Computed values

At the r²SCAN+rVV10 level, a Pca2_1 ZrO$_2$ (101) slab in vacuum (8 cation layers) (polar c axis, bare surfaces) (remark: not checked against measurements; it may have no barrier to the lower form; only metastable) shows a mean bond length of O bound to 2 cations (at the polarization's positive face) of 2.02 Å, a mean Bader charge of O bound to 2 cations (at the polarization's positive face) of -1.28 e, a mean bond length of O bound to 3 cations (at the polarization's positive face) of 2.15 Å and a mean Bader charge of O bound to 3 cations (at the polarization's positive face) of -1.32 e.